Calculated properties

formula; system; theory; remark; quadrupole coupling C_Q of ⁷¹Ga [MHz]; field-gradient asymmetry η
a-InGaZnO4 (low density, 4.75 g/cc); "Ga atom (bonded to 4 O; to 5 O without the defect; 2.20 Å from the defect) at an O vacancy holding one H (charge +1; as H on metal; the missing O was bonded to 1 In, 2 Ga and 1 Zn; nearest metals Ga at 1.9 Å, Ga at 2.2 Å, In at 2.3 Å, Zn at 2.5 Å and Ga at 3.0 Å)"; DFT (r2SCAN); "such values missed their lab check; a learned potential made the glass"; -27.0; 0.63